First-principles data

## diamond-cubic Ge (Fd-3m), S on Ge's site next to interstitial F, at the measured lattice, charge +1, C3v symmetry
HSE06 hybrid DFT results
remark: the cell may be too small
F–Ge bond length at the defect (64-site supercell, single k-point): 1.887 angstrom
mean S–Ge distance over 3 neighbors of the defect S atom in a 64-site cell with one k-point: 2.444 angstrom